Computed values

Within r2SCAN meta-GGA, β-phase Ga$_{2}$O$_{3}$ (C2/m) at a doping level of 1.6×10²¹ cm⁻³ (Se substituting for 4.17% of the Ga atoms) (periodic array of neutral dopants, site beside 4 O, at the undoped r2SCAN lattice, site symmetry m) (remark: not checked against measurements; another form is close in energy, and other methods may prefer it) is found to have a mean Se nearest-neighbour bond length of 2.044 Å, a distance from Se to its closest neighboring atom of 1.838 Å, a largest first-shell Se–neighbor separation of 2.463 Å, a displacement of the Se atom from its ideal lattice site of 0.40 Å, a total magnetization per dopant atom of 1 μB and a mean bond distance between the atom to be replaced and its first neighbours in the perfect host crystal of 1.847 Å.